Calculated properties

Task: estimate the r2SCAN result for tetragonal MoSi₂(110) ∥ α-quartz SiO₂(0001) (O-terminated) coincidence interface with Cl on an Mo site (one solute atom per 1.59 nm², matched at 9:7 surface cells, rotated by 19°, SiO2 strained by 4.4% and 4%) (remark: not checked against measurements; an idealized interface, with no sites tried inside the SiO2; the partner has distorted; a lower, rearranged form isn't counted; the solute relaxes over 1 Å off that site).
Answer: solute segregation energy to the energetically preferred site from a substitutional site in bulk MoSi₂ (negative if bound) -7.51 eV

Task: estimate the r2SCAN+rVV10 result for Cl substituting for Mo at the coincidence interface of tetragonal MoSi₂(110) with bilayer graphene (substituting on the most open Mo site, one solute atom per 0.71 nm², matched at 4:13 surface cells, rotated by 13.9°, graphene strained by 2.1% and 1.8%) (remark: not checked against measurements; an idealized interface, with no sites tried inside the graphene; the solute relaxes over 1 Å off that site).
Answer: energy of the segregated solute minus that of the solute on a substitutional site in bulk MoSi₂ -5.43 eV

Task: estimate the r2SCAN result for Si substitutional for Mo at the C11b MoSi₂ (211) twin boundary (substituting on the most open Mo site, one antisite atom per 0.85 nm²) (remark: not checked against measurements).
Answer: energy of the segregated solute minus that of the solute on a substitutional site in bulk MoSi₂ -1.46 eV

Task: estimate the r2SCAN result for S on the Si site at the coincidence interface between tetragonal MoSi₂(110) and Ta-terminated TaN(0001) in the WC structure (substituting on the most compressed Si site, one solute atom per 0.71 nm², matched at 4:9 surface cells, rotated by 0.1°, TaN strained by 2.8% and 2.5%) (remark: not checked against measurements; an idealized interface, with no sites tried inside the TaN).
Answer: energy of the segregated solute minus that of the solute on a substitutional site in bulk MoSi₂ -0.04 eV